DFT results

We ran PBEsol+D3 on CaGe in Cmcm (+3% biaxial strain in the (001) plane) (remark: doubtful) and found that its average Fermi velocity is 3.761 10⁵ m/s.

We ran HSE06 hybrid DFT on BaTeSe2 in P4mm and found that its average Fermi velocity is 4.390 10⁵ m/s.

We ran r2SCAN meta-GGA on MgWRh2 in P4/mmm (+3% biaxial strain in the (100) plane) (remark: doubtful) and found that its average Fermi velocity is 5.126 10⁵ m/s and its strain-induced change in total energy is 24.48 meV per atom.

We ran MS-B86bl on L12 PtPd3 (-3% biaxial strain in the (001) plane, other dimensions held) (remark: doubtful) and found that its average Fermi velocity is 2.816 10⁵ m/s.

We ran DFT (PBEsol) on Zn2Ga in P-3m1 and found that its average Fermi velocity is 12.39 10⁵ m/s, its intraband plasma frequency ωp (isotropic average) is 10.38 eV, its ωp (basal plane) is 11.09 eV, its c-axis Drude plasma frequency is 8.817 eV, its ρ0λ averaged over transport directions is 7.027 10⁻¹⁶ Ω m² and its basal-plane ρλ is 6.402 10⁻¹⁶ Ω m².

We ran LAK on HfAs in R3m (remark: doubtful) and found that its average Fermi velocity is 3.570 10⁵ m/s.

When CuLi in Pm-3m is calculated with GW (G0W0@PBEsol) (remark: doubtful), the average Fermi velocity is 9.113 10⁵ m/s.

We ran PBEsol+SOC on SrYAg2 in P4/mmm (on the lattice of SrCaAg2) and found that its average Fermi velocity is 4.161 10⁵ m/s.

We ran DFT-LDA on Ru3Ir in Pmm2 (remark: doubtful) and found that its average Fermi velocity is 5.699 10⁵ m/s.

When ordered Ba0.5Ca0.5 in P-3m1 is calculated with DFT-LDA (remark: doubtful), the average Fermi velocity is 2.347 10⁵ m/s.

We ran mBEEF on IrPt3 in P4/mmm and found that its average Fermi velocity is 3.682 10⁵ m/s.

When VNb2 in P-3m1 is calculated with r2SCAN meta-GGA (remark: doubtful), the average Fermi velocity is 3.047 10⁵ m/s.

We ran vdW-DF-C09 on LuLaO2 in R-3m (remark: doubtful) and found that its average Fermi velocity is 4.658 10⁵ m/s.

We ran DFT-LDA on L12 CrPt3 in Pm-3m (remark: doubtful) and found that its average Fermi velocity is 2.995 10⁵ m/s.

When W3V in P4/mmm is calculated with DFT (PBEsol), the average Fermi velocity is 7.136 10⁵ m/s, the G_VRH is 135.7 GPa, the Hill Young's modulus EH is 353.4 GPa, the elastic modulus C11 is 466.4 GPa, the elastic modulus C12 is 222.4 GPa and the elastic modulus C13 is 198.2 GPa.

When LaNi2Ga in R-3m (on the lattice of LaNi2Si) is calculated with rev-vdW-DF2, the average Fermi velocity is 4.167 10⁵ m/s.